At the r²SCAN level, Zn substituting for Al (8-fold site) in Sc3Co2Al4 (space group P-6) (1 in 12) shows a density of electronic states g(E) within roughly 0.4 eV on either side of the Fermi level of 0.535 states/eV per atom, a spin polarization near the Fermi level of -7.85 %, a net spin magnetic moment per cell of 1.619 μB and a maximum spin magnetic moment on a single atom of 0.756 μB.
According to HSE, a neutral O vacancy (VO) in OZr4 (space group Pm-3m, cubic) (40-atom simulation cell) has a density of electronic states g(E) within roughly 0.4 eV on either side of the Fermi level of 0.613 states/eV per atom.
At the r²SCAN level, a Cd dopant on a Ga site (CdGa) in GaMg5Sn (space group P4/mmm, tetragonal) (site fraction 1/8) (remark: doubtful) shows a density of electronic states g(E) within roughly 0.4 eV on either side of the Fermi level of 0.255 states/eV per atom.
According to GGA-PBEsol, Au16In9Pd2 (space group Cm, monoclinic) (middle dopant–dopant configuration) has a density of electronic states g(E) within roughly 0.4 eV on either side of the Fermi level of 0.326 states/eV per atom.
According to r²SCAN+SOC, alpha-Sn (space group Fd-3m) has a density of electronic states g(E) within roughly 0.4 eV on either side of the Fermi level of 0.063 states/eV per atom.
At the GGA-PBEsol level, Ga6Mn5 (space group Immm, orthorhombic) shows a density of electronic states g(E) within roughly 0.4 eV on either side of the Fermi level of 0.671 states/eV per atom, a spin polarization near the Fermi level of -36.02 % and a maximum spin magnetic moment on a single atom of 2.457 μB.
At the GGA-PBEsol level, SrCu3 (space group C2/m) shows a density of electronic states g(E) within roughly 0.4 eV on either side of the Fermi level of 0.450 states/eV per atom.
According to LDA, a neutral Ir vacancy (VIr) in CaFeIrP2 (space group I-4m2, tetragonal) (25-atom simulation cell) has a density of electronic states g(E) within roughly 0.4 eV on either side of the Fermi level of 0.507 states/eV per atom.
According to HSEsol, Pt10Se15STe4 (space group P1) has a density of electronic states g(E) within roughly 0.4 eV on either side of the Fermi level of 0.177 states/eV per atom.
At the r²SCAN level, a Cd dopant on a Ta site (CdTa) in hexagonal tantalum heminitride (space group P-31m, trigonal) (site fraction 1/18) shows a density of electronic states g(E) within roughly 0.4 eV on either side of the Fermi level of 0.321 states/eV per atom.
According to GGA-PBEsol, a neutral Ba vacancy in BaZnGa2Al (space group I-4m2) (25-atom cell) has a density of electronic states g(E) within roughly 0.4 eV on either side of the Fermi level of 0.383 states/eV per atom.
At the HSE level, Mo3Ta (space group P-1, triclinic) shows a density of electronic states g(E) within roughly 0.4 eV on either side of the Fermi level of 0.384 states/eV per atom.
According to LDA, MgNiPdSc (space group F-43m, cubic) has a density of electronic states g(E) within roughly 0.4 eV on either side of the Fermi level of 0.621 states/eV per atom.
According to r²SCAN+SOC, Ag5Cu (space group Amm2, orthorhombic) has a density of electronic states g(E) within roughly 0.4 eV on either side of the Fermi level of 0.273 states/eV per atom.
According to LDA, HfSn2S2Te2Se2 (space group Cm) has a density of electronic states g(E) within roughly 0.4 eV on either side of the Fermi level of 0.340 states/eV per atom.
According to r²SCAN, a Mo dopant on a Si site (MoSi) in diiron silicide (space group P-3m1, trigonal) (site fraction 1/12) (remark: doubtful) has a density of electronic states g(E) within roughly 0.4 eV on either side of the Fermi level of 0.465 states/eV per atom, a spin polarization near the Fermi level of 32.74 %, a net spin magnetic moment per cell of 26.07 μB and a maximum spin magnetic moment on a single atom of 2.799 μB.
At the HSE12s level, AsS2Se3Zr4 (space group C2/m, monoclinic) shows a density of electronic states g(E) within roughly 0.4 eV on either side of the Fermi level of 0.321 states/eV per atom.
At the LDA level, a Pt dopant on a Co site (PtCo) (site 10 of 10) in Co5Cu2 (space group P3m1, trigonal) (doped with 10% platinum) shows a density of electronic states g(E) within roughly 0.4 eV on either side of the Fermi level of 0.887 states/eV per atom, a spin polarization near the Fermi level of -34.49 %, a net spin magnetic moment per cell of 13.76 μB and a maximum spin magnetic moment on a single atom of 1.558 μB.
According to HISS, Al6NiRh5 (space group Immm, orthorhombic) has a density of electronic states g(E) within roughly 0.4 eV on either side of the Fermi level of 0.268 states/eV per atom.
At the GGA-PBEsol level, NaBa2Ta3O9 (space group P-3m1) shows a density of electronic states g(E) within roughly 0.4 eV on either side of the Fermi level of 0.190 states/eV per atom.
According to r²SCAN, LaNiPt3Ga6 (space group P-6m2) has a density of electronic states g(E) within roughly 0.4 eV on either side of the Fermi level of 0.341 states/eV per atom, a Voigt–Reuss–Hill shear modulus of 48.96 GPa, a Young's modulus E in the Hill approximation of 131.5 GPa, an elastic modulus C11 of 200.8 GPa, an elastic modulus C12 of 112.0 GPa and an elastic modulus C13 of 111.8 GPa.
At the r²SCAN+SOC level, a neutral Pt-on-Mg antisite (PtMg) in AlMg2Pt4Si3 (space group P-4m2, tetragonal) (40-atom simulation cell) shows a density of electronic states g(E) within roughly 0.4 eV on either side of the Fermi level of 0.358 states/eV per atom.
According to HSE03, BaCaGa2Pt2 (space group P-3m1, trigonal) has a density of electronic states g(E) within roughly 0.4 eV on either side of the Fermi level of 0.519 states/eV per atom.
At the r²SCAN+SOC level, a neutral Ge vacancy (VGe) (next to 1 C) in CGe3Si8 (space group Cm, monoclinic) (36-atom simulation cell) shows a density of electronic states g(E) within roughly 0.4 eV on either side of the Fermi level of 0.153 states/eV per atom.